Simulation summary

## calcium magnesium copper arsenide Ca₂MgCu₃As₄ (P4̄m2, no. 115), Ni replacing Cu (Ni_Cu) (4-fold site), 1 out of 12
hybrid DFT (HSE06) results
substitution energy: 0.38 eV

## ordered W₀.₅Mo₀.₅SSe, N replacing S (N_S) (next to 2 Mo and 1 W) in a sheet, 1 out of 12
vdW-DF-cx results
remark: doubtful: it includes the strain energy of another functional's geometry
substitution energy: 1.56 eV

## iron germanide Fe₁₃Ge₃ (Pm3̄m, no. 221), Os replacing Fe (Os_Fe) (site 2 of 4), 1 out of 26
r²SCAN+rVV10 results
substitution energy: 0.87 eV

## zincblende GaAs, In replacing Ga (In_Ga), 1 out of 27
DFT (r2SCAN) results
substitution energy: 0.33 eV

## In3AlP3Sb (Pm), As substituting for Sb, 1 in 4
DFT (r2SCAN) results
substitution energy: -0.79 eV

## L12 Pt₃In, W replacing In (W_In), 1 out of 8
DFT-PBEsol results
substitution energy: -0.52 eV

## Ga2Al2PAs3 (Amm2), In substituting for Al (next to 2 As and 2 P), 1 in 8
SevenNet-l3i5 (machine-learned potential) results
substitution energy: 0.64 eV

## yttrium ruthenium gallium carbide YRu₂Ga₂C (P4/mmm, no. 123), Fe replacing Ru (Fe_Ru), 1 out of 8
DFT-PBEsol results
substitution energy: 0.15 eV

## Ta₂Mo intermetallic (C2/m, no. 12), W replacing Mo (W_Mo), 1 out of 12
MACE-MPA-0 (machine-learned potential) results
substitution energy: 0.16 eV

## WSnS2Se2 (P-6m2), In substituting for Sn, 1 in 4
rVV10 results
remark: doubtful: it relaxed to a cell whose proportions differ from the given one's by over 8%
substitution energy: -0.04 eV

## gallium aluminum nitride GaAl₂N₃ (P4/nmm, no. 129), O replacing N (O_N) (next to 5 Al and 1 Ga), 1 out of 24
DFT-PBEsol results
substitution energy: -1.35 eV

## SrCdSbBr (R3̄m, no. 166), Se replacing Sb (Se_Sb), 1 out of 8
rev-vdW-DF2 results
substitution energy: -0.52 eV